Calculated properties

Formula  Space group  Case  Theory  Remark  Surface energy σ [J/m^2]
AgAlNi (001) surface  P4mm  non-spin-polarized  r²SCAN  -  0.95
Ba4In3O10Tl (011) surface  Pma2  -  r²SCAN  may be polar  1.00
FeLiO2 (113) surface  Cmc21  -  r²SCAN  perhaps lowered by a distortion  1.21
CsAlSe2  C2/c  (130) surface  r²SCAN  -  0.17
BaPtSb (112) surface  I41md  -  r²SCAN  -  0.58
Ru4Sc3W (211) surface  Im-3m  -  r²SCAN  -  2.47
CuInNiPt (111) surface  Pmmm  non-spin-polarized  r²SCAN  -  1.35
perovskite YGaO3  Pnma  (010) surface  r2SCAN+rVV10  -  1.67
full-Heusler AlCo2Fe (111) surface  -  -  r²SCAN  -  2.90
CdS4Sc2 (100) surface  Fd-3m  -  r2SCAN+rVV10  -  0.83
As6Cd2MgO18 (10-12) surface  R-3m  -  r2SCAN+rVV10  -  1.21
N4NbTi2 (110) surface  Cmmm  -  PBEsol  -  1.35